With r²SCAN, we obtain for hexagonal AlN (layered, sheets fixed flat) with an average Y cation-site occupancy of 16.7% and the dopants in successively filled adjacent layers perpendicular to c (stress-free, Al40Y8N48 cell) (remark: not checked against measurements) an energy above the wurtzite phase of 246.9 meV per formula unit.

With r²SCAN, we obtain for sphalerite-type AlN with Zn and V occupying 16.7% and 8.33% of the cation sublattice, respectively (stress-free, one quasi-random Al36Zn8V4N48 cell) (remark: not checked against measurements; a structure has almost no gap, so the k-mesh may be too coarse) an energy above the wurtzite phase of 78.4 meV per formula unit.

With r2SCAN+rVV10, we obtain for (Mg, O)-codoped GaN in the layered hexagonal structure (buckling fixed at zero, 8.33% cation and 8.33% anion substitution, respectively) (stress-free, one quasi-random Ga44Mg4N44O4 cell) (remark: not checked against measurements) an energy above the wurtzite phase of 412.5 meV per formula unit.

Calculations on layered hexagonal (held flat) AlN with B on 16.7% of the cation sites, with the dopants confined to every second basal plane (stress-free, Al40B8N48 cell) with r2SCAN+rVV10 (remark: not checked against measurements) yield an energy above the wurtzite phase of 312.4 meV per formula unit.

With r2SCAN+rVV10, we obtain for zinc-blende-type GaN alloyed with Sc at a cation fraction of 20.8% (stress-free, one quasi-random Ga38Sc10N48 cell) (remark: not checked against measurements) an energy above the wurtzite phase of 43.3 meV per formula unit.

With r2SCAN+rVV10, we obtain for layered hexagonal (held flat) Al0.67Sc0.33N with Be on 12.5% of the cation sites and compensating vacancies on 4.17% of the N sites (stress-free, one quasi-random Al26Sc16Be6N46 cell) (remark: not checked against measurements) an energy above the wurtzite phase of 104.7 meV per formula unit.

Calculations on rock salt GaN with Ca on 12.5% of the cation sites and Ti on 12.5% of the cation sites (stress-free, one quasi-random Ga36Ca6Ti6N48 cell) with PBEsol (remark: the same calculation in r2SCAN+rVV10 missed its lab check) yield an energy above the wurtzite phase of 470.8 meV per formula unit.

With LDA, we obtain for Be-doped GaN in the planar-constrained layered hexagonal phase (6.25% cation substitution, compensating vacancies at 2.08% of N sites) (stress-free, one quasi-random Ga45Be3N47 cell) (remark: not checked against measurements) an energy above the wurtzite phase of 441.9 meV per formula unit.

Calculations on layered hexagonal (held flat) ZnO with Mg on 25% of the cation sites, with the dopants confined to every second basal plane (stress-free, Zn36Mg12O48 cell) with r2SCAN+rVV10 (remark: not checked against measurements) yield an energy above the wurtzite phase of 58.7 meV per formula unit.

With LDA, we obtain for layered hexagonal (held flat) AlN with Zn on 25% of the cation sites and Zr on 25% of the cation sites (stress-free, one quasi-random Al24Zn12Zr12N48 cell) (remark: not checked against measurements) an energy above the wurtzite phase of 94.1 meV per formula unit.

Calculations on h-BN-like GaN with 18.8% Zr and 6.25% compensating vacancies on the cation sublattice, constrained to be planar (stress-free, one quasi-random Ga36Zr9N48 cell) with PBEsol (remark: not checked against measurements) yield an energy above the wurtzite phase of 259.5 meV per formula unit.

Calculations on (Be, O)-codoped GaN in the layered hexagonal structure (buckling fixed at zero, 8.33% cation and 8.33% anion substitution, respectively) (stress-free, one quasi-random Ga44Be4N44O4 cell) with HSE06 on r2SCAN+rVV10 geometries (remark: not checked against measurements) yield an energy above the wurtzite phase of 436.9 meV per formula unit.